Computed values

- delafossite AgRhO2 (R-3m), neutral O vacancy, O-rich: r2SCAN unrelaxed defect formation energy 3.38 eV, Δμ_tot 0.0 Bohr magnetons
- AlGa2Ag3Se6 (I-4), neutral vacancy on the aluminum sublattice (V_{Al}), Al-rich: r2SCAN unrelaxed defect formation energy 5.13 eV, Δμ_tot 1 Bohr magnetons